harmonic transition-state theory on RPBE//rev-vdW-DF2 predicts that the reaction Ru(chd)(CO)* → Ru(CO)* + chd* on Al-terminated RuAl(100) (chd: 1,3-cyclohexadiene) (remark: only an estimate, as no saddle converged) has a log10 of the forward rate constant in s⁻¹ (200 °C) of -2.1, a log10 of the forward rate constant in s⁻¹ (300 °C) of 0.8, a log10 of the forward rate constant in s⁻¹ (400 °C) of 2.8 and a log10 of the backward rate constant in s⁻¹ (300 °C, per site at unit coverages) of 4.1.
CCSD(T)//ωB97X-D3(BJ) gives the reaction InF3(g) + Si2H6(g) → In(SiH3)F2(g) + SiH3F(g) (remark: not checked against measurements; its basis overbinds saddles with such heavy atoms, so the barrier is probably too low) an activation enthalpy at 298 K (from separated reactants, singlet path) of 14.0 kJ/mol.
r2SCAN meta-GGA predicts that charge-compensated Gd-doped tetragonal ZrO2 (P42/nmc) with Gd on 6.25% of cation sites and vacancies on 1.56% of O sites (epitaxially strained to the (001) plane of the polar phase at -1% biaxial strain, in its own lowest-energy orientation, single Zr30Gd2O63 SQS) (remark: the same calculation in r2SCAN+rVV10 missed its lab check) has a mean static permittivity (at fixed strain) of 44.1, a static permittivity normal to the film (at fixed strain, with its fourfold axis in the film's plane) of 58.5, a lowest principal static permittivity (at fixed strain) of 20.6, a middle principal static permittivity (at fixed strain) of 50.5 and a highest principal static permittivity (at fixed strain) of 61.3.
r2SCAN+rVV10 gives tetragonal (P42/nmc) Hf0.5Zr0.5O2 with Sc on 6.25% of the cation sites and compensating vacancies on 1.56% of the O sites (clamped to the polar phase's (111) plane at -2% biaxial strain, in its own lowest orientation, one quasi-random Hf15Zr15Sc2O63 cell) (remark: the tetragonal cell is distorted, and is tetragonal only on average) a mean Bader charge of Sc of 2.12 e, a mean Bader charge of Hf of 2.73 e, a mean Bader charge of Zr of 2.69 e and a mean Bader charge of O of -1.36 e.